nitrogen atom adsorbed on the clean (100) facet of TiN (adsorbate density 0.86 nm^-2) was studied in rev-vdW-DF2 (remark: a bond of the surface opens), where its shortest bond length between an N atom of the adsorbate and an Ti atom of the surface equals 2.15 angstrom. BuNH2 adsorbed on hydroxylated anatase TiO2(001), with 4.7 terminal OH per nm² (0.78 intact molecules per nm²) was studied in r²SCAN+rVV10 (remark: the real surface's reconstruction is left out; at best metastable, as a reacted form is lower in r2SCAN+rVV10), where its shortest bond length between an N atom of the adsorbate and an Ti atom of the surface equals 2.25 angstrom and its largest change in C–N bond distance upon adsorption equals 0.020 angstrom.